Calculated properties

reduced-density amorphous InGaZnO4 (ρ = 4.75 g cm⁻³), Ga atom (with a share of the trapped electrons; neighbours O at 1.83, 1.88 and 1.93 Å; nearest metal Ga at 2.42 Å; 2.96 Å from the defect) at interstitial H (charge -1; as a hydroxyl; nearest metals Ga at 2.4 Å, Zn at 2.6 Å, In at 2.6 Å, Ga at 3.0 Å and Ga at 3.1 Å) by r²SCAN ΔSCF (remark: not checked against measurements; a learned potential made the glass; metals trap two of the electrons, and in HSE06 such forms are almost never as stable as charge +1; includes a lasting rearrangement of the glass; without the cell's charged background, about 0.2 eV higher per unit of positive charge) -> core-level Ga 2p binding-energy shift (relative to its element's mean in the defect-free film) -0.52 eV
beta-Ga2O3 [C2/m], vacancy of Ga next to interstitial H, charge -2, on the Ga site with 4 O at 1.84 to 1.87 Å, the Ga site with 4 O at 1.84 to 1.87 Å and the Ga site with 4 O at 1.84 to 1.87 Å, atom: Ga with 6 O at 1.94 to 2.02 Å, part of the defect by r²SCAN ΔSCF (remark: such values missed their lab check, which had only other elements) -> core-level Ga 2p binding-energy shift (relative to the mean over Ga's sites in the perfect crystal) -0.74 eV, initial-state part of the Ga 2p shift (relative to the mean over Ga's sites in the perfect crystal) -0.75 eV, final-state (screening) part of the Ga 2p shift (relative to the mean over Ga's sites in the perfect crystal) 0.01 eV
In-Ga-Zn oxide (amorphous, 2:1:1 metal atomic ratio), Ga atom (neighbours O at 1.91, 1.95, 1.98 and 2.02 Å; H at 1.67 Å; nearest metal Ga at 2.89 Å; 1.67 Å from the defect) at an O vacancy holding one H (charge +1; as H on metal; the missing O was bonded to 2 Ga and 1 Zn; nearest metals Ga at 1.9 Å, Zn at 1.9 Å, Ga at 2.4 Å, Ga at 2.4 Å and Ga at 3.4 Å) by r²SCAN ΔSCF (remark: not checked against measurements; a learned potential made the glass; without the cell's charged background, about 0.2 eV higher per unit of positive charge) -> core-level Ga 2p binding-energy shift (relative to its element's mean in the defect-free film) 0.47 eV
amorphous In-Ga-Zn oxide (In:Ga:Zn = 1:2:1), Ga atom (neighbours O at 1.85, 1.86 and 1.93 Å; H at 1.54 Å; nearest metal Ga at 2.86 Å; 1.54 Å from the defect) at interstitial H (charge -1; as H on metal; nearest metals Ga at 1.5 Å, Ga at 2.7 Å, In at 2.8 Å, Ga at 3.0 Å and Ga at 3.0 Å) by LAK ΔSCF on r²SCAN geometries (remark: not checked against measurements; a learned potential made the glass; usually not the lowest form at this charge; includes a lasting rearrangement of the glass; without the cell's charged background, about 0.2 eV higher per unit of positive charge) -> core-level Ga 2p binding-energy shift (relative to its element's mean in the defect-free film) -0.61 eV
In-Ga-Zn oxide (amorphous, 1:3:2 metal atomic ratio), metal with a share of the trapped electrons at interstitial H (charge -1; with two electrons trapped on metals) by HSE06 ΔSCF on r²SCAN geometries (remark: not checked against measurements; a learned potential made the glass; without the cell's charged background, about 0.2 eV higher per unit of positive charge; some sites include a lasting rearrangement of the glass; most sites are probably less stable than at charge +1) -> core-level Ga 2p binding-energy shift (relative to its element's mean in the defect-free film, mean over 15 sites where that is Ga) -0.52 eV, core-level Ga 2p binding-energy shift (relative to its element's mean in the defect-free film, lowest of 15 sites where that is Ga) -1.04 eV, core-level Ga 2p binding-energy shift (relative to its element's mean in the defect-free film, highest of 15 sites where that is Ga) 0.04 eV, core-level Zn 2p binding-energy shift (relative to its element's mean in the defect-free film, mean over 4 sites where that is Zn) -0.07 eV, core-level Zn 2p binding-energy shift (relative to its element's mean in the defect-free film, lowest of 4 sites where that is Zn) -0.48 eV, core-level Zn 2p binding-energy shift (relative to its element's mean in the defect-free film, highest of 4 sites where that is Zn) 0.11 eV
amorphous indium-gallium oxide (3:1 In:Ga), Ga atom (neighbours O at 1.94, 1.95, 1.95 and 1.98 Å; H at 1.66 Å; nearest metal In at 2.96 Å; 1.66 Å from the defect) at an O vacancy holding two H (charge 0; as two H on metals; the missing O was bonded to 2 In and 2 Ga; nearest metals Ga at 2.1 Å, In at 2.1 Å, Ga at 2.2 Å, In at 2.5 Å and Ga at 3.3 Å) by r²SCAN ΔSCF (remark: not checked against measurements; a learned potential made the glass) -> core-level Ga 2p binding-energy shift (relative to its element's mean in the defect-free film) -0.17 eV
In-Ga-Zn oxide (amorphous, 1:3:6 metal atomic ratio), Ga atom (neighbours O at 1.82, 1.84, 1.85 and 1.89 Å; nearest metal Zn at 2.85 Å; 2.38 Å from the defect) at interstitial H (charge +1; as a hydroxyl; nearest metals Ga at 2.4 Å, Zn at 2.4 Å, Ga at 2.6 Å, In at 2.9 Å and Ga at 3.1 Å) by HSE06 ΔSCF on r²SCAN geometries (remark: not checked against measurements; a learned potential made the glass; without the cell's charged background, about 0.2 eV higher per unit of positive charge) -> core-level Ga 2p binding-energy shift (relative to its element's mean in the defect-free film) 0.04 eV